formula  symmetry  case  method  remark  result
orthorhombic HfO$_{2}$  Pca2$_{1}$  interstitial S, in the most stable geometry along its diffusion pathway  PBEsol  a rival form or path lies close; not checked against measurements  relaxation volume in charge state -2 with the Fermi level at the valence band maximum 17.9 Å^3; relaxation volume in charge state -2 with the Fermi level at the conduction band minimum 14.2 Å^3
zinc blende GaAs  -  Mn-on-Ga substitution, ground-state configuration in each charge state  r2SCAN  -  relaxation volume in charge state 0 2.2 Å^3; dE_f/dε for biaxial strain in the (001) plane, tension positive, q = 0 -11 meV/%; strain derivative of the defect formation energy for uniaxial stress along [110] (tensile strain positive), charge state 0, minimum over defect orientations -6 meV/%; strain sensitivity of the defect formation energy under [110] uniaxial tensile stress, signed maximum over orientations (q = 0) -6 meV/%
cubic Cu  Fm$\bar{3}$m  vacancy, in the most stable geometry along its diffusion pathway  r2SCAN  the same calculation in PBEsol missed its lab check  relaxation volume ΔV$_{rel}$ -3.9 Å^3
bcc Fe  Im-3m  vacancy of Fe, in the lowest form on its migration path  RPBE  this method missed its lab check  relaxation volume ΔV$_{rel}$ -1.6 Å^3
B3 AlAs  -  As vacancy defect, ground-state configuration in each charge state  r2SCAN  not checked against measurements  relaxation volume in charge state +3 with the Fermi level at the valence band maximum 19.0 Å^3; relaxation volume in charge state +3 with the Fermi level at the conduction band minimum 9.6 Å^3; gradient of formation energy against tensile biaxial strain, (001) plane, charge +3, p-type limit (E$_{F}$ at VBM) -94 meV/%; ∂E$_{form}$/∂ε for [110] uniaxial loading with free lateral relaxation, tensile strain positive, charge +3, Fermi energy at the VBM -47 meV/%
β-Si3N4  P63/m  interstitial Pt, in its lowest form at each charge  r2SCAN  not checked against measurements  relaxation volume in charge state +1 with the Fermi level at the valence band maximum 3.8 Å^3; relaxation volume in charge state +1 with the Fermi level at the conduction band minimum 6.1 Å^3
cubic Al  Fm$\bar{3}$m  Ru-vacancy complex, in the most stable geometry along its diffusion pathway  r2SCAN  a rival form or path lies close; the same calculation in PBEsol missed its lab check  relaxation volume ΔV$_{rel}$ -12.0 Å^3
β-NiAl  -  Fe-on-Al substitution  RPBE  not checked against measurements  relaxation volume ΔV$_{rel}$ -0.7 Å^3; local magnetic moment on the solute atom 2.8 Bohr magnetons; ΔM$_{tot}$ (defective minus pristine cell) 3.7 Bohr magnetons; biaxial strain coefficient of the formation energy, (001) plane, tensile strain positive 5 meV/%; ∂E$_{form}$/∂ε for [100] uniaxial loading with free lateral relaxation, tensile strain positive 1 meV/%